At the r²SCAN level, zb-ZnS:Ca with Ca on 16.7% of cation sites (fully relaxed Zn40Ca8S48 supercell, one special quasi-random structure) (remark: not checked against measurements) shows an a of 5.529 Å.